Simulation summary

According to r2SCAN+rVV10, Ba8AgN2 (C2/m) has a shear modulus of 3.2 GPa, a Young's modulus of 8.3 GPa, a Poisson ratio of 0.31, a density of 3.56 g/cm³, a hydrostatic bulk modulus of 7.2 GPa and a universal anisotropy index of 1.9. At the r2SCAN+U+rVV10 level, monoclinic Na3MoBr7 (Cm) shows an electron effective mass of 11.00 electron masses. According to r2SCAN, BaGa2Al2 (I4/mmm) has a bulk modulus of 53 GPa. At the r2SCAN level, Ga4SnO7 (Pmn21) shows an electron mass (along c) of 0.53 m_e, an electron mass (along b) of 0.67 m_e and an electron mass (along a) of 1.8 m_e. According to r2SCAN+rVV10, orthorhombic Ba2YGeS5 (Cmc21) has a bulk modulus of 46 GPa. At the r2SCAN level, monoclinic BaAg2PdF6 (C2/m) shows a formation energy of -2.09 eV per atom. According to HSE06, monoclinic Re2OF8 (C2/m) has a calculated band gap of 1.02 eV. At the r2SCAN+rVV10 level, Lu2CCl2 (R-3m) shows a distance to the next valence band of 0.00 eV.